DFT results

Crystal & Symmetry & Case & Functional & Remark & Result \\
\hline
Ga2O3 (amorphous) & - & O atom (of a hydroxyl; neighbours Ga at 1.88 Å (which has 4 O), Ga at 1.94 Å (5 O); H at 0.976 Å; 0.98 Å from the defect) at interstitial H (charge +1; as a hydroxyl; nearest metals Ga at 2.4 Å, Ga at 2.5 Å, Ga at 3.0 Å, Ga at 3.1 Å and Ga at 3.2 Å) & LAK with a full core hole on r2SCAN geometries & such values missed their lab check; a learned potential made the glass & change in oxygen K-edge X-ray absorption onset energy from that of the same atom without the defect 2.66 eV; O K-edge XAS centroid shift vs. the same atom in the defect-free structure 1.02 eV \\
C_O with added H near the a-Al2O3/a-InGaZn4O7 interface & - & 1.9 Å into the amorphous InGaZn4O7 from interface 1 & HSE & one site in one model; one charge is only metastable; the passivant doesn't stay bonded at the defect; includes a wider rearrangement of the stack; an unsure charge correction; this method missed its lab check & (+5/+4) charge transition level above the a-InGaZn4O7 VBM 3.75 eV \\
SiO2/Si(001) & - & added Sb atom (bonded to 3 O at 1.92 to 1.98 Å; 3.0 Å into the amorphous SiO2 from the interface) at a Si dangling bond (backed by three O) with Sb in place of the Si (charge 0; 3.0 Å into the amorphous SiO2 from the interface) in a stack & HSE06 ΔSCF & atoms' shifts narrowly missed their lab check; one small model of the interface & difference of the Sb 3d binding energy from that of gaseous SbH3 (the solid's counted from the valence band maximum of Si, and the gas's from the vacuum level) -4.86 eV \\
bilayer α-In2Se3-type Al2Te3 with neither fourfold side at the interface, sliding from AbBcA BaCcB to AbBcA CbAaC stacking & - & sites lettered from the bottom, anions in capitals & LDA & not checked against measurements; the LDA lacks long-range dispersion & interlayer binding energy Eb 10.57 meV/Å² \\
gaseous AlC8H22N3, the monomer of Al2(NHtBu)2(NMe2)4 & - & from the crystal with space group P21/c, 2 formula units per primitive cell & rev-vdW-DF2 & - & harmonic wavenumber of the lowest-frequency vibrational mode 39 cm⁻¹ \\
HfO2/SiO2 on a (001)-oriented silicon substrate & - & Hf atom (bonded to 7 O at 2.01 to 2.39 Å; 2.3 Å from the defect's centre; 2.0 Å into the amorphous HfO2 from the SiO2/HfO2 interface nearest the channel's upper face) at an O vacancy (charge +2; 3.5 Å into the amorphous HfO2 from the SiO2/HfO2 interface nearest the channel's upper face) in a stack & HSE06 ΔSCF & atoms' shifts narrowly missed their lab check; one small model of the interface; atoms move off their sites; the defect has rebonded away from its first site; without the defect, a final state kept from drawing electrons into an empty level; a final state kept from drawing electrons into an empty level; the frozen core made Hf's shifts 21% too large in test molecules & Hf 4f binding energy shift with respect to the same atom without the defect 0.98 eV \\
pristine ZrN(100) & - & ordered monolayer of the thiol C18H38S (R-SH → RS* + ½ H2, R = octadecyl), 3.82 molecules per nm², 2 per cell & rev-vdW-DF2 & not checked against measurements & reaction energy per molecule relative to the uncoated surface and gas-phase molecules (negative = favorable) -3.41 eV; monolayer formation energy per unit area from the uncoated surface and the gas (negative if favourable) -13.0 eV/nm²; φ (uncoated substrate) 2.73 eV \\
amorphous InGaZnO4 surface model (OH coverage = 6.9 nm⁻²) & - & band of the antisymmetric deformation of CH3 bonded to Al (4 modes per cell) at the reacting site after the step O-H* + AlMe3 → O-AlMe2* + CH4, 1.2 nm² cell & r2SCAN+rVV10 & not checked against measurements; one small patch, and a learned potential made the glass; the product may have lower forms & per-cell infrared absorption intensity for light polarized normal to the surface 2.2 km/mol \\
clean TiN(100) & - & one impact of a neutral 50 eV Ar atom, incident at 30° from the normal, on a line that passes 0.06 Å from N at the top and 1.98 Å from Ti 0.2 Å below the top, slab at 0 K & PBEsol on r2SCAN geometries & not checked against measurements; one trajectory, not a mean & post-impact energy of the relaxed slab and all species leaving it, kinetic energy excluded, with respect to the original slab and the isolated projectile 4.85 eV \\
initially bare rutile SnO2(110), after replacing 4.7 O per nm² by 2 F each & - & reaction O(surface) + 2 HF(g) → 2 F(surface) + H2O(g), 1.29 nm² cell & RPA@PBEsol//r2SCAN+rVV10 & not checked against measurements; sensitive to the slab's thickness & mean energy change of the reaction on going from zero to this coverage -1.50 eV \\
c-BN & - & S_N-S_N, charge 0, atom: S with 4 B at 1.77 to 2.23 Å, part of the defect & r2SCAN ΔSCF & such values missed their lab check, which had only other elements & S 2p XPS chemical shift vs. S on the N site (q = +1) -2.07 eV; initial-state term of ΔEB(S 2p) (reference: S on the N site, defect charge +1) -2.03 eV; core-hole screening contribution to the S 2p binding-energy shift with respect to substitutional S_N with charge +1 -0.04 eV \\
amorphous GaZnO_x (Ga/Zn = 1/1) & - & O atom (bonded to 2 Ga and 2 Zn; 3.47 Å from the defect) at interstitial H (charge -1; as H on metal; nearest metals Zn at 1.7 Å, Zn at 1.7 Å, Ga at 3.1 Å, Ga at 3.2 Å and Ga at 3.4 Å) & HSE06 on r2SCAN geometries & such values missed their lab check; a learned potential made the glass; usually not the lowest form at this charge & ¹⁷O quadrupole coupling C_Q (eQV_zz/h) -3.47 MHz \\
OSG (SiCOH) with one methyl group per Si atom (modeled as Si22C22O33H66) & - & reaction Si-O + CH3OH → Si-OCH3 + H-O of one molecule with one Si-O bond, at one 1.62 Å bond picked as typical, with the attacked Si bonded to 3 O and 1 C, and the leaving O to 2 Si at an angle of 132° to the bond, in the product & r2SCAN+rVV10 & the glass is a bond-switching model & Si–O distance (attacked atom to leaving atom) 3.71 Å; Si(attacked)–O(molecule) distance 1.64 Å; O–H distance (O from the molecule, H the transferred atom) 1.62 Å; separation between the departing oxygen and the hydrogen being transferred 0.98 Å \\
p(2×2) asymmetric-dimer reconstruction of clean Ge(100) & - & Hf atom (bonded to 4 I, and to Ge of the surface) of intact adsorbed HfI4, coverage 0.78 per nm² & r2SCAN on r2SCAN+rVV10 geometries & - & ground-state q_Bader(Hf) 1.85 e \\
the reaction IrCl(CO)3* → Ir(CO)3* + Cl* on Si-terminated IrSi(011) (axes b < a < c) precovered with 3.8 N(CH3)2 per nm² & - & 1.57 nm² cell & r2SCAN+rVV10//rev-vdW-DF2 & the same calculation in rev-vdW-DF2 missed its lab check on clean surfaces' barriers; it binds differently on the clean surface & difference in gas-referenced transition-state energy between the covered and clean surfaces (covered − clean) 0.33 eV \\
cod* → cyclo[CH2CH2CHCHCH2CHCHCH]* + H* step on a Pt(111) slab & - & cod: 1,5-cyclooctadiene & r2SCAN+rVV10//rev-vdW-DF2 & not checked against measurements & surface reaction energy ΔE, each adsorbate in its own cell -0.48 eV \\
reaction SiH4(a) + F(a) → SiH3(a) + HF(a) on Si-terminated (112) tetragonal WSi2 precovered to 16.9 F per nm² & - & 1.24 nm² cell & rev-vdW-DF2 & this method missed its lab check on clean surfaces' barriers; the layer has a lower arrangement that the search missed; the surface itself rearranges; the layer rearranges into a higher form than its reference, and a lower one may exist; may include a further rebuilding of the surface & difference in gas-referenced transition-state energy between the covered and clean surfaces (covered − clean) 1.59 eV \\
a shorted capacitor of wurtzite Al0.67Sc0.33N (0001) between W(110) electrodes & - & 8 cation planes thick, ordered alloy with zigzag chains of the rarer cation, bcc W strained to fit the film, abrupt single-domain model, with 2/3 N added for each outermost cation at its top interface, polarized toward the top interface, planes counted from the interface that the polarization points away from & r2SCAN+rVV10 & not checked against measurements & mean Bader charge per cation in cation plane 7 2.23 e; mean Bader charge per cation in cation plane 8 2.21 e \\
Hf(OtBu)4 adsorbed on Si0.5Ge0.5(100)-(2×1), with one H on each dimer atom & - & coverage 0.41 per nm², intact & HSE06-D3//r2SCAN+rVV10 & not checked against measurements; one random arrangement of the alloy & adsorption energy, defined as E(adsorbate/surface) − E(surface) − E(free adsorbate) -0.89 eV \\
amorphous GaZnO_x (Ga/Zn = 1/2) & - & O atom (bonded to 1 Ga and 3 Zn; 2.54 Å from the defect) at an O vacancy with one H 3.8 Å away (charge -1; as H on metal; the missing O was bonded to 2 Ga and 1 Zn; the metals nearest to the vacant site are Zn at 1.7 Å, Ga at 1.8 Å, Zn at 2.1 Å, Zn at 2.4 Å and Zn at 2.8 Å) & LAK on r2SCAN geometries & such values missed their lab check; a learned potential made the glass; metals trap two of the electrons, and in HSE06 such forms are almost never as stable as charge +1 & ¹⁷O quadrupole coupling C_Q (eQV_zz/h) -2.68 MHz \\
a-InGaZnO (In:Ga:Zn = 5:1:3) & - & In atom (bonded to 5 O and 1 H; to 6 O without the defect; 2.18 Å from the defect) at an O vacancy holding one H (charge +1; as H on metal; the missing O was bonded to 2 In and 2 Zn; nearest metals Zn at 1.8 Å, In at 2.2 Å, In at 2.2 Å, Zn at 2.9 Å and Zn at 3.5 Å) & r²SCAN & not checked against measurements; a learned potential made the glass; without the cell's charged background, about 0.2 eV higher per unit of positive charge; with the core hole its sign may differ & initial-state In 1s core-level binding energy shift relative to the In average in the defect-free film 0.28 eV; defect-induced initial-state shift in the In 1s binding energy of the same atom 0.49 eV \\
otherwise clean GaN(10-10) with one Si atom in the nearest like top site that isn't bonded to the site & - & reaction CH3* + H* → CH4(g) (recombinative desorption) at two bonded surface atoms (Ga-CH3 and N-H), 1.32 nm² cell & HSE06-D3(BJ)//r2SCAN+rVV10 & not checked against measurements & ΔE to the non-interacting products (reaction energy) 1.76 eV; energy change of reaction up to the adsorbed products 1.45 eV; desorption energy of the gaseous product 0.31 eV \\
ligand-exchange pathway from SnHCl + BH3 to SnH2 + BH2Cl in the gas phase & - & - & ωB97X-D3(BJ) & - & entropy of reaction at 298 K and 1 bar 2.0 J/(mol K); ΔZPVE from reactants to products -3.6 kJ mol⁻¹ \\
H3O⁺-assisted hydrolysis of Si(OH)3–OSiH3 (a cluster mimicking SiO2) at the Si–O bond in water & - & 4 further explicit waters, etchant at 1 mol/L, associative path & r2SCAN-D4/SMD//B3LYP-D4 & this method missed its lab check; probably too high, as the hydronium must stay beside the bond & activation free energy at 25 °C (largest rise from the reactants or any earlier minimum) 76.7 kJ mol⁻¹; log10 of the Eyring rate constant per bond (s⁻¹) at 25 °C and 1 M etchant -0.6 \\
wurtzite GaN & P63mc, #186 & Cd_Ga-F_i, charge -1, spin 1/2, about C1 symmetry, nucleus: N with 4 Ga at 1.94 to 1.96 Å, 2.78 Å from the atom with the most spin & r2SCAN on HSE06 geometries & - & ¹⁴N quadrupole coupling constant e²qQ/h 0.22 MHz; spin-up minus spin-down electron count in the atom's Voronoi cell 0.094 electrons \\
amorphous InGaO_x (In/Ga = 1/2) & - & O atom (bonded to 2 In and 1 Ga at 1.85 to 2.24 Å), defect-free, quenched sample 4 & LAK on r2SCAN geometries & such values missed their lab check; a learned potential made the glass; the sign means little, as η is near 1 & ¹⁷O quadrupole coupling C_Q (eQV_zz/h) 3.22 MHz \\
zircon-type HfSiO4 & - & Ti_Hf-v_Hf, charge -2 & r²SCAN & - & O Bader charge (mean of 2 atoms, 3.4 Å from defect centre) -1.45 e; O Bader charge (mean of 2 atoms, 3.8 Å from defect centre) -1.46 e; Bader charge of one O atom 4.0 Å from the defect center -1.45 e; Bader charge of one Si atom 4.0 Å from the defect center 3.19 e; Bader charge of one Hf atom 4.3 Å from the defect center 2.72 e \\
polar orthorhombic (Pca21) Hf0.5Zr0.5O2 with Sr on 3.12% of the cation sites, compensating vacancies on 1.56% of the O sites and uncompensated vacancies on 1.56% of the O sites & - & stress-free, one quasi-random Zr16Hf15SrO62 cell, single domain, axis 1 the long one and 3 along the polarization as counted from fluorite & LDA & not checked against measurements & e33 piezoelectric coefficient -1.22 C/m²; e31 piezoelectric coefficient -0.71 C/m²; e32 piezoelectric coefficient -1.18 C/m²; e15 piezoelectric coefficient 0.03 C/m²; e24 piezoelectric coefficient 0.80 C/m² \\
gas-phase dissociation Sb(SiMe3)Cl2 → SbCl2 + SiMe3 & - & - & r2SCAN-D4//ωB97X-D3(BJ) & not checked against measurements & 0 K bond dissociation energy 2.37 eV \\
adsorbed Ti atom on an isolated WSe2 monolayer (2H polytype) with both in-plane lattice constants expanded by 4% & - & - & r2SCAN+rVV10 & depends on the cell's size; the same atoms are lower as another defect; not checked against measurements & binding energy of the free neutral atom to the sheet (positive if bound) 2.04 eV \\
amorphous InZnO_x (In/Zn = 1/5) & - & O atom (bonded to 1 In and 3 Zn; 3.05 Å from the defect) at an O vacancy (charge +2; the missing O was bonded to 4 Zn; nearest metals Zn at 2.1 Å, Zn at 2.4 Å, Zn at 2.5 Å, Zn at 3.1 Å and Zn at 3.2 Å) & LAK on r2SCAN geometries & such values missed their lab check; a learned potential made the glass; includes a lasting rearrangement of the glass & ¹⁷O quadrupole coupling C_Q (eQV_zz/h) -2.87 MHz \\
V_O with 2 N substituting for 2 adjacent O, near the amorphous Al2O3/amorphous SiO2 interface & - & 1.2 Å into the amorphous Al2O3 from interface 1 & r²SCAN & one site in one model; includes a wider rearrangement of the stack; an unsure charge correction; the same calculation in HSE06 missed its lab check & (0/-1) charge transition level above the a-Al2O3 VBM 2.89 eV \\